Computed values

We ran r²SCAN+rVV10//rev-vdW-DF2 on solid Mg(thf)(C5H5)2 (molecular crystal, space group C2/c, 2 formula units per primitive cell) (remark: the same calculation in rev-vdW-DF2 missed its lab check on differences between like compounds) and found that its magnitude of the static lattice energy (vibrations neglected) is 141.7 kJ mol⁻¹ and its molar sublimation enthalpy Δ_subH_m(298 K) is 134.7 kJ mol⁻¹.

We ran r²SCAN-D4//rev-vdW-DF2 on the sublimation 1/2 Ga2(CH2SiMe3)4(OiPr)2(s) → GaC11H29OSi2(g) (CH2SiMe3 has SMILES C[Si](C)(C)[CH2-]) (hypothetical molecular crystal built by substitution into the In analogue's structure, P-1, 2 f.u. per primitive cell) (remark: the same calculation in rev-vdW-DF2 missed its lab check on differences between like compounds) and found that its magnitude of the static lattice energy (vibrations neglected) is 161.8 kJ mol⁻¹ and its approximate solid-to-gas enthalpy change at 298 K (static energy change − 2RT) is 156.8 kJ mol⁻¹.

We ran rev-vdW-DF2 on solid Hf(C11H19O4)2(NMe2)2 (C11H19O4 has SMILES CC(C)(C)OC(=O)C=C([O-])OC(C)(C)C) (hypothetical molecular crystal built by substitution into the Ti analogue's structure, P-1, 4 f.u. per primitive cell) (remark: this method missed its lab check on differences between like compounds; this functional's sublimation energies depend on the pseudopotentials) and found that its magnitude of the static lattice energy (vibrations neglected) is 143.1 kJ mol⁻¹, its approximate solid-to-gas enthalpy change at 298 K (static energy change − 2RT) is 138.2 kJ mol⁻¹, its energy required to separate the crystal into isolated molecules frozen at their crystal geometry is 149.5 kJ mol⁻¹ and its negative of the intramolecular strain energy in the crystal is -6.3 kJ mol⁻¹.